First-principles data

We ran PBE on Hf₃Fe₄Si₄ (Immm) and found that its magnetization M is 0.00 μB/atom.
When CsNaCdTe₂ (Cccm) is calculated with r²SCANh, the atomic volume is 38.0 Å3/atom.
We ran HSE06 on GeSi₂O₆ (C2) and found that its calculated lowest direct bandgap is 6.93 eV.
When CsVH₃ (P6₃/mmc) (transition: Néel) is calculated with PBE force theorem, the force-theorem Weiss temperature is -877 K.